Relaxed structures from a DFT study of the aqueous cleavage of the Al-N bond of Al(OH)F(H2O)-NHAl(OH)2(H2O) (a cluster model of AlN) by F⁻; 3 further explicit waters

They can include metastable forms and fragments. Learned potentials proposed many of the starting structures.

The reactants' complex (2 Al, 2 F, 14 H, 1 N and 8 O atoms, charge -1, singlet), relaxed in B3LYP-D4 in a continuum of water:
27
pbc="F F F"
O 0.085 0.545 -2.647
Al -0.743 0.294 -1.119
O -2.424 0.762 -1.025
O -0.569 -1.428 -0.629
N 0.188 1.385 0.136
Al 0.45 0.775 1.932
O 1.891 -0.226 1.83
O -0.991 0.025 2.57
F 0.717 2.172 2.889
F -1.726 -2.229 1.254
O -3.098 1.519 1.557
O 2.03 -1.888 -0.304
O 2.695 -0.156 -2.371
H -0.286 0.131 -3.438
H -3.09 0.214 -1.462
H 0.387 -1.718 -0.54
H -1.144 -1.832 0.283
H -0.299 2.288 0.181
H 2.23 -0.629 2.641
H 1.11 1.611 -0.256
H -1.267 -0.83 2.172
H -2.943 1.29 0.612
H -2.383 1.017 2.017
H 2.364 -1.323 -1.04
H 2.057 -1.301 0.497
H 1.756 0.114 -2.554
H 3.002 -0.581 -3.186

The products' complex (2 Al, 2 F, 14 H, 1 N and 8 O atoms, charge -1, singlet), relaxed in B3LYP-D4 in a continuum of water:
27
pbc="F F F"
O 2.717 -1.135 0.518
Al 1.372 -0.191 1.134
O 1.579 0.61 2.681
O -0.092 -1.138 1.069
N 1.156 1.354 -0.032
Al -1.49 -0.344 -2.333
O -2.703 0.497 -1.389
O -0.944 -1.792 -1.502
F -2.06 -0.693 -3.907
F -0.085 0.631 -2.516
O 1.778 -2.38 -1.8
O -2.223 0.558 1.327
O -0.608 2.383 2.724
H 2.169 -1.957 -1.001
H 1.691 0.073 3.477
H -0.376 -1.457 0.183
H -2.447 0.633 0.368
H 0.509 2.035 0.381
H -3.112 1.287 -1.769
H 0.816 -2.189 -1.726
H -1.51 -2.576 -1.511
H 2.036 1.852 -0.197
H 3.585 -0.715 0.444
H 0.772 1.106 -0.959
H -1.471 -0.088 1.321
H 0.179 1.798 2.813
H -1.239 1.837 2.203

An intermediate (2 Al, 2 F, 14 H, 1 N and 8 O atoms, charge -1, singlet), relaxed in B3LYP-D4 in a continuum of water:
27
pbc="F F F"
O -0.772 0.147 2.201
Al -1.267 -0.185 0.531
O -0.728 -1.776 0.006
O -2.974 -0.104 0.136
N -0.301 1.159 -0.432
Al 1.631 1.105 -0.355
O 2.52 -0.288 0.312
O 1.316 1.684 1.602
F 2.484 2.593 -0.573
F 1.751 0.578 -2.065
O -0.06 -1.408 -2.623
O 1.449 -1.624 2.427
O -2.695 -0.309 -2.71
H -1.426 0.291 2.898
H 0.016 -2.142 0.507
H -3.436 0.729 0.302
H -0.629 2.069 -0.09
H -0.589 1.125 -1.415
H 2.829 -0.907 -0.364
H 2.086 1.588 2.185
H 0.574 1.167 2.028
H -0.257 -1.645 -1.682
H 0.613 -0.698 -2.539
H 0.63 -1.099 2.543
H 1.888 -1.167 1.664
H -2.879 -0.231 -1.748
H -1.775 -0.653 -2.748

A reactant or product on its own (2 Al, 1 F, 8 H, 1 N and 5 O atoms, singlet), relaxed in B3LYP-D4 in a continuum of water:
17
pbc="F F F"
O 0.957 2.747 -0.684
Al 0.878 1.086 -0.197
O 2.203 0.341 0.637
O 0.548 0.195 -1.786
N -0.664 0.599 0.818
Al -1.328 -1.195 0.68
O -1.091 -1.52 -1.047
O -0.53 -2.275 1.784
F -2.986 -1.183 1.078
H 1.302 3.404 -0.065
H 3.103 0.472 0.31
H -0.138 -0.588 -1.641
H 0.294 0.703 -2.574
H -1.426 1.239 0.563
H -1.068 -2.429 -1.379
H -0.48 0.797 1.81
H 0.425 -2.395 1.695
